Simulation summary

crystal & symmetry & system & functional & result \\
\hline
Rb2InSn3O8 & R-3m & - & DFT-r2SCAN & r2SCAN square-wire resistivity ρ (w = 8 nm, T = 300 K) 70.4 μΩ-cm \\
CsCaICl2 & Cmcm & - & DFT-r2SCAN & high-frequency dielectric constant ε_∞ (r2SCAN) 2.95 \\
Y2SiCl2 & P63mc & temperature: 600, bands: hse06 & Boltzmann transport at a constant relaxation time (r²SCAN's bands fitted to HSE06's, with spin-orbit coupling) & undoped Seebeck coefficient at 600 K -230 uV/K \\
Sb4O5Br2 & P21/c & - & an independent-particle absorption spectrum (r²SCAN, shifted to HSE06's gap) & birefringence at 589 nm 0.136; index of refraction n for 589 nm light 2.31; calculated absorption onset relative to the band gap 0.52 eV \\
CaHgGe & P63/mmc & - & DFT-r2SCAN & density 7.13 g/cm3; formation energy ΔE_cp relative to the most competing phases 33 meV/atom; cohesive energy (E_coh) 2.66 eV/atom; total DOS at the Fermi energy 0.08 per eV per atom \\
Na3Cu4Se4 & C2/m & - & r²SCAN+rVV10 & density 5.01 g/cm3; formation energy ΔE_cp relative to the most competing phases -34 meV/atom; cohesive energy (E_coh) 3.47 eV/atom; total DOS at the Fermi energy 0.30 per eV per atom \\
La3IrPt2Sn3 & P-62m & - & DFT-r2SCAN & formation energy from the elements -1.11 eV/atom \\
Mg2GeS2Cl2 & P21/m & - & DFT-r2SCAN & density 2.54 g/cm3; formation energy ΔE_cp relative to the most competing phases 58 meV/atom; cohesive energy (E_coh) 3.71 eV/atom \\
RbCo2As2 & I4/mmm & - & DFT-r2SCAN & r2SCAN square-wire resistivity ρ (w = 8 nm, T = 300 K) 30.2 μΩ-cm \\
Hf2AlC MAX phase & P63/mmc & - & DFT-r2SCAN & r2SCAN square-wire resistivity ρ (w = 8 nm, T = 300 K) 22.2 μΩ-cm \\
Ca2MgAsN & Ima2 & - & r²SCAN, of the electrons alone, at long wavelengths & index of refraction (n) 2.785; n_max − n_min 0.075 \\
Li2Hg2Te3 & Imm2 & temperature: 300, carriers: electrons, doping: 19 & derived from HSE06 and from r²SCAN's bands with HSE06's correction to the gap (with spin-orbit coupling) & calculated band gap with SOC 0.99 eV \\